Computed values

Task: estimate the r2SCAN result for ScTi$_4$Pt$_5$ [P4/mmm, #123].
Answer: highest spin moment in any atom-centred sphere 0.61 μB

Q: What does r2SCAN give for Ba$_2$AlGe [P2$_1$/m, #11]?
A: The Ge NQCC (absolute value) is 11.6 MHz and the Ge NQR frequency ν$_{NQR}$ (highest line) is 1.85 MHz.